First-principles data

LiCu2TaS4 [P-42m], temperature: 300 by Boltzmann equation in r2SCAN → κl,avg (300 K, phonon BTE, r2SCAN) 5.21 W/(m K), r2SCAN phonon thermal conductivity κph in the direction of poorest heat conduction at 300 K 2.07 W/(m K), r2SCAN anisotropy ratio (max/min) of the lattice thermal conductivity κL at 300 K 3.3, mean phonon Γ/ω (r2SCAN, 300 K) 3.4 %, fraction of the phonon thermal conductivity carried by interband tunneling at 300 K (r2SCAN BTE) 2 %
BiScS3 [Pnma], temperature: 300 by Boltzmann equation in r2SCAN → κl,avg (300 K, phonon BTE, r2SCAN) 1.20 W/(m K), 300 K lattice thermal conductivity (LTC) in the lowest-κ direction from r2SCAN Boltzmann transport calculations 1.13 W/(m K), max-to-min anisotropy ratio of the phonon thermal conductivity at 300 K from r²SCAN BTE calculations 1.10
K2Se [Pnma], temperature: 300 by Boltzmann equation in r2SCAN → κl,avg (300 K, phonon BTE, r2SCAN) 0.66 W/(m K)
O3-NaRhO2 [R-3m], temperature: 300, grain: 20 by Boltzmann equation in r2SCAN → κl,avg (300 K, phonon BTE, r2SCAN) 39.19 W/(m K), 300 K lattice thermal conductivity (LTC) in the lowest-κ direction from r2SCAN Boltzmann transport calculations 9.13 W/(m K), max-to-min anisotropy ratio of the phonon thermal conductivity at 300 K from r²SCAN BTE calculations 5.94, r2SCAN BTE mode-averaged phonon linewidth normalized by frequency at 300 K 1.0 %, fraction of the phonon thermal conductivity carried by interband tunneling at 300 K (r2SCAN BTE) 0.0 %, lattice contribution to the thermal conductivity κ_lat (300 K, 20 nm grains, r2SCAN) 11.2 W/(m K)
Sr3Co(CN)3 [P63/m], temperature: 300 by Boltzmann equation in r2SCAN → κl,avg (300 K, phonon BTE, r2SCAN) 2.15 W/(m K)
OsTe2 [Pnnm] by Boltzmann equation in r2SCAN → κl,avg (300 K, phonon BTE, r2SCAN) 29.99 W/(m K)
LiTm2PS2 [R3m], temperature: 300 by Boltzmann equation in r2SCAN → κl,avg (300 K, phonon BTE, r2SCAN) 5.60 W/(m K), r2SCAN phonon thermal conductivity κph in the direction of poorest heat conduction at 300 K 1.87 W/(m K), r2SCAN anisotropy ratio (max/min) of the lattice thermal conductivity κL at 300 K 4.0, mean phonon Γ/ω (r2SCAN, 300 K) 2.1 %, fraction of the phonon thermal conductivity carried by interband tunneling at 300 K (r2SCAN BTE) 3 %
ZrIBr [P2_1/m], temperature: 300 by Boltzmann equation in r2SCAN+rVV10 → κl,avg (300 K, phonon BTE, r2SCAN) 5.00 W/(m K)
ZnCN2 [Cmc21], temperature: 300 by Boltzmann equation in r2SCAN → κl,avg (300 K, phonon BTE, r2SCAN) 12.14 W/(m K)
CeThN2Te [P4/nmm], temperature: 300 by Boltzmann equation in r2SCAN → κl,avg (300 K, phonon BTE, r2SCAN) 8.41 W/(m K)
PdSeO3 [C2/m] by Boltzmann equation in r2SCAN+rVV10 → κl,avg (300 K, phonon BTE, r2SCAN) 4.30 W/(m K), 300 K lattice thermal conductivity (LTC) in the lowest-κ direction from r2SCAN Boltzmann transport calculations 1.74 W/(m K), fraction of the phonon thermal conductivity carried by interband tunneling at 300 K (r2SCAN BTE) 5 %
Ta3Fe2OsSb3 [I-4m2], temperature: 300 by Boltzmann equation in r2SCAN → κl,avg (300 K, phonon BTE, r2SCAN) 16.32 W/(m K)
Be3Pt2Se5 [I-4m2], temperature: 300 by Boltzmann equation in r2SCAN → κl,avg (300 K, phonon BTE, r2SCAN) 28.55 W/(m K)
Pb3SnSiS7 [P6_3], temperature: 300 by Boltzmann equation in r2SCAN+rVV10 → κl,avg (300 K, phonon BTE, r2SCAN) 0.63 W/(m K), 300 K lattice thermal conductivity (LTC) in the lowest-κ direction from r2SCAN Boltzmann transport calculations 0.46 W/(m K), max-to-min anisotropy ratio of the phonon thermal conductivity at 300 K from r²SCAN BTE calculations 2.12, mean phonon Γ/ω (r2SCAN+vdW, 300 K) 5.0 %, proportion of κ_lat due to interband phonon tunnelling at 300 K (r2SCAN with vdW interactions) 37 %
α-ZnP2O6 [C2/c], temperature: 300 by Boltzmann equation in r2SCAN → κl,avg (300 K, phonon BTE, r2SCAN) 4.10 W/(m K), r2SCAN phonon thermal conductivity κph in the direction of poorest heat conduction at 300 K 2.44 W/(m K), r2SCAN anisotropy ratio (max/min) of the lattice thermal conductivity κL at 300 K 3.0, mean phonon Γ/ω (r2SCAN, 300 K) 2.3 %, fraction of the phonon thermal conductivity carried by interband tunneling at 300 K (r2SCAN BTE) 10 %
LaGeSbO6 [P312], temperature: 300, grain: 20 by Boltzmann equation in r2SCAN → κl,avg (300 K, phonon BTE, r2SCAN) 8.85 W/(m K), 300 K lattice thermal conductivity (LTC) in the lowest-κ direction from r2SCAN Boltzmann transport calculations 7.21 W/(m K), max-to-min anisotropy ratio of the phonon thermal conductivity at 300 K from r²SCAN BTE calculations 1.34, r2SCAN BTE mode-averaged phonon linewidth normalized by frequency at 300 K 1.2 %, fraction of the phonon thermal conductivity carried by interband tunneling at 300 K (r2SCAN BTE) 3 %, lattice contribution to the thermal conductivity κ_lat (300 K, 20 nm grains, r2SCAN) 3.9 W/(m K)
NbS2Br2 [C2/m], temperature: 300 by Boltzmann equation in r2SCAN+rVV10 → κl,avg (300 K, phonon BTE, r2SCAN) 4.58 W/(m K), 300 K lattice thermal conductivity (LTC) in the lowest-κ direction from r2SCAN Boltzmann transport calculations 0.87 W/(m K), κ_lat anisotropy (most conductive over least conductive direction) at T = 300 K in r2SCAN with a dispersion correction 8.7, mean phonon Γ/ω (r2SCAN+vdW, 300 K) 1.2 %, fraction of the phonon thermal conductivity carried by interband tunneling at 300 K (r2SCAN BTE) 2 %
NaZn2ScS4 [P-3m1], temperature: 300 by Boltzmann equation in r2SCAN → κl,avg (300 K, phonon BTE, r2SCAN) 5.61 W/(m K)
CsLaZr2O6 [Pmc21], temperature: 300 by Boltzmann equation in r2SCAN → κl,avg (300 K, phonon BTE, r2SCAN) 2.17 W/(m K), 300 K lattice thermal conductivity (LTC) in the lowest-κ direction from r2SCAN Boltzmann transport calculations 1.67 W/(m K), max-to-min anisotropy ratio of the phonon thermal conductivity at 300 K from r²SCAN BTE calculations 1.56, r2SCAN BTE mode-averaged phonon linewidth normalized by frequency at 300 K 5.2 %, fraction of the phonon thermal conductivity carried by interband tunneling at 300 K (r2SCAN BTE) 30 %
La4AsO4I [P4/mmm], temperature: 300 by Boltzmann equation in r2SCAN+rVV10 → κl,avg (300 K, phonon BTE, r2SCAN) 4.39 W/(m K)
TaOI2 [C2/m], temperature: 300 by Boltzmann equation in r2SCAN+rVV10 → κl,avg (300 K, phonon BTE, r2SCAN) 12.67 W/(m K), 300 K lattice thermal conductivity (LTC) in the lowest-κ direction from r2SCAN Boltzmann transport calculations 0.93 W/(m K), κ_lat anisotropy (most conductive over least conductive direction) at T = 300 K in r2SCAN with a dispersion correction 26.6, mean phonon Γ/ω (r2SCAN+vdW, 300 K) 1.0 %, fraction of the phonon thermal conductivity carried by interband tunneling at 300 K (r2SCAN BTE) 1 %
Ag2BeSiO4 [C222], temperature: 300 by Boltzmann equation in r2SCAN → κl,avg (300 K, phonon BTE, r2SCAN) 28.67 W/(m K), r2SCAN phonon thermal conductivity κph in the direction of poorest heat conduction at 300 K 15.45 W/(m K), r2SCAN anisotropy ratio (max/min) of the lattice thermal conductivity κL at 300 K 2.3, mean phonon Γ/ω (r2SCAN, 300 K) 1.0 %, fraction of the phonon thermal conductivity carried by interband tunneling at 300 K (r2SCAN BTE) 2 %
AlGeF7 [Imma], temperature: 300 by Boltzmann equation in r2SCAN → κl,avg (300 K, phonon BTE, r2SCAN) 3.43 W/(m K)
KLiCdSe2 [P3m1] by Boltzmann equation in r2SCAN+rVV10 → κl,avg (300 K, phonon BTE, r2SCAN) 2.26 W/(m K), 300 K lattice thermal conductivity (LTC) in the lowest-κ direction from r2SCAN Boltzmann transport calculations 1.51 W/(m K), fraction of the phonon thermal conductivity carried by interband tunneling at 300 K (r2SCAN BTE) 3 %, r2SCAN BTE mode-averaged phonon linewidth normalized by frequency at 300 K 2.9 %, max-to-min anisotropy ratio of the phonon thermal conductivity at 300 K from r²SCAN BTE calculations 1.75, κL (r2SCAN+vdW, 300 K, grain size 50 nm) 1.4 W/(m K)
Sn3Se2S4 [C2/m] by Boltzmann equation in r2SCAN+rVV10 → κl,avg (300 K, phonon BTE, r2SCAN) 6.84 W/(m K), 300 K lattice thermal conductivity (LTC) in the lowest-κ direction from r2SCAN Boltzmann transport calculations 1.67 W/(m K), fraction of the phonon thermal conductivity carried by interband tunneling at 300 K (r2SCAN BTE) 4 %, mean phonon Γ/ω (r2SCAN+vdW, 300 K) 1.9 %, κ_lat anisotropy (most conductive over least conductive direction) at T = 300 K in r2SCAN with a dispersion correction 6.2
Rb2CdO2 [Pbcn], temperature: 300 by Boltzmann equation in r2SCAN → κl,avg (300 K, phonon BTE, r2SCAN) 1.23 W/(m K), 300 K lattice thermal conductivity (LTC) in the lowest-κ direction from r2SCAN Boltzmann transport calculations 0.97 W/(m K), max-to-min anisotropy ratio of the phonon thermal conductivity at 300 K from r²SCAN BTE calculations 1.65, mean phonon Γ/ω (r2SCAN, 300 K) 5.3 %, wave-like tunneling fraction of the lattice thermal conductivity at 300 K calculated with r2SCAN 20 %
PtHf2Se4S2 [P-3m1] by Boltzmann equation in r2SCAN+D4 → κl,avg (300 K, phonon BTE, r2SCAN) 16.46 W/(m K)
LaAcAl2O6 [P4/mmm], temperature: 300, grain: 20 by Boltzmann equation in r2SCAN → κl,avg (300 K, phonon BTE, r2SCAN) 11.89 W/(m K), 300 K lattice thermal conductivity (LTC) in the lowest-κ direction from r2SCAN Boltzmann transport calculations 10.26 W/(m K), max-to-min anisotropy ratio of the phonon thermal conductivity at 300 K from r²SCAN BTE calculations 1.24, r2SCAN BTE mode-averaged phonon linewidth normalized by frequency at 300 K 1.9 %, fraction of the phonon thermal conductivity carried by interband tunneling at 300 K (r2SCAN BTE) 6 %, lattice contribution to the thermal conductivity κ_lat (300 K, 20 nm grains, r2SCAN) 7.1 W/(m K)
Ba2InO3Br [P4/nmm], temperature: 300 by Boltzmann equation in r2SCAN → κl,avg (300 K, phonon BTE, r2SCAN) 1.88 W/(m K), fraction of the phonon thermal conductivity carried by interband tunneling at 300 K (r2SCAN BTE) 16 %
Y2MgCBr4 [R-3m], temperature: 300 by Boltzmann equation in r2SCAN+rVV10 → κl,avg (300 K, phonon BTE, r2SCAN) 5.13 W/(m K), mean phonon Γ/ω (r2SCAN+vdW, 300 K) 2.1 %, fraction of the phonon thermal conductivity carried by interband tunneling at 300 K (r2SCAN BTE) 5 %
ErSeI [Pmmn] by Boltzmann equation in r2SCAN+rVV10 → κl,avg (300 K, phonon BTE, r2SCAN) 2.74 W/(m K), 300 K lattice thermal conductivity (LTC) in the lowest-κ direction from r2SCAN Boltzmann transport calculations 0.58 W/(m K), fraction of the phonon thermal conductivity carried by interband tunneling at 300 K (r2SCAN BTE) 2 %, mean phonon Γ/ω (r2SCAN+vdW, 300 K) 1.4 %, κ_lat anisotropy (most conductive over least conductive direction) at T = 300 K in r2SCAN with a dispersion correction 7.3
NbS2F2 [P-1], temperature: 300 by Boltzmann equation in r2SCAN+rVV10 → κl,avg (300 K, phonon BTE, r2SCAN) 13.49 W/(m K), 300 K lattice thermal conductivity (LTC) in the lowest-κ direction from r2SCAN Boltzmann transport calculations 1.95 W/(m K), max-to-min anisotropy ratio of the phonon thermal conductivity at 300 K from r²SCAN BTE calculations 12.03, r2SCAN BTE mode-averaged phonon linewidth normalized by frequency at 300 K 1.1 %, fraction of the phonon thermal conductivity carried by interband tunneling at 300 K (r2SCAN BTE) 1 %